We ran HSEsol on hexagonal Ta2GaC (P63/mmc, hexagonal) (at 15 gigapascals) and found that its calculated bandgap energy is 0.00 eV.

When cubic LiTiRhGe (F-43m, cubic) (using the LiHfRhGe cell parameters) is calculated with TASK, the calculated bandgap energy is 1.33 eV.